crystal  case  method  remark  quadrupole coupling C_Q of ⁶⁷Zn [MHz]
InGaZnO4 in the amorphous state  Zn atom (bonded to 4 O; 3.30 Å from the defect) at an O vacancy (charge 0; the missing O was bonded to 1 In and 3 Zn; nearest metals Zn at 1.6 Å, In at 1.7 Å, Zn at 1.8 Å, Zn at 2.8 Å and Zn at 3.3 Å)  HSE06 on r2SCAN geometries  such values missed their lab check; a learned potential made the glass; includes a lasting rearrangement of the glass  29.8